First-principles data

We ran r2SCAN on VAu2N (space group C2/m, No. 12) and found that its heat of formation is -0.6 eV atom⁻¹.
When InVMoF6 (231) (space group Ima2, No. 46) is calculated with r2SCAN, the E_surf is 0.5 J/m^2.
We ran r2SCAN+rVV10 on Sc2Bi (001) (space group P4/nmm, No. 129) and found that its work function φ is 3.0 eV.
We ran r2SCAN+rVV10 on NiCuAuSe (space group Cmmm, No. 65) and found that its volume is 16 Å^3/atom.
We ran r2SCAN on Sr5P2O2 (space group P4/nmm, No. 129) and found that its heat of formation is -2.0 eV atom⁻¹.
We ran r2SCAN on SrZnTe2 (space group Pmn2_1, No. 31) (non-spin-polarized) and found that its heat of formation is -1.3 eV atom⁻¹.
We ran r2SCAN on the (110) surface of PdTl (space group P213) and found that its E_surf is 0.6 J/m^2.
We ran r2SCAN+rVV10 on Mg5Se3 (space group I4/mmm) and found that its heat of formation is -0.9 eV atom⁻¹.
When ordered CoGa0.5Al0.5 (space group P4/mmm, No. 123) is calculated with r2SCAN, the spin-spiral stabilization energy relative to the most stable collinear configuration is 0.0 meV per magnetic atom, the angle away from parallel or antiparallel alignment for the spiral's nearest rotating spins is 0.00 deg and the twist rate of the spin spiral is 0 ° per nm.
When Bi3NbO5 (space group Pc, No. 7) is calculated with r2SCAN+rVV10, the magnetization M is 0.0 μB/atom.
When ZnMoF5 (space group I-4, No. 82) is calculated with r2SCAN+U, the magnetization M is 0.0 μB/atom.
When Cs8CrO5(N3)3F (011) (space group P1, No. 1) (non-spin-polarized) is calculated with r2SCAN+rVV10 (remark: perhaps lowered by a distortion), the E_surf is 0.2 J/m^2.
We ran r2SCAN+rVV10 on BPF6 (space group P1, No. 1) and found that its heat of formation is -2.8 eV atom⁻¹.
When AlC (space group P3m1) is calculated with r2SCAN+rVV10, the crystallographic density Dx is 2.79 g/cm^3, the decomposition energy ΔEd (compound minus competing phases) is 188 meV atom⁻¹, the cohesive energy (E_coh) is 5.74 eV atom⁻¹ and the density of states at the Fermi level is 0.15 per eV per atom.
When AlVBO4 (space group P4_122, No. 91) is calculated with PBEsol+DMFT at 600 K, paramagnetic, the max. local √⟨m_z²⟩ (DMFT) is 2.89 μB, the largest screened local moment along one axis from paramagnetic DMFT is 2.76 μB and the paramagnetic DFT+DMFT gap is 1.4 eV.
When CsNiO2 (space group C2/c, No. 15) is calculated with r2SCAN, the site magnetic moment (max.) is 1.60 μB and the μ0M is 0.00 T.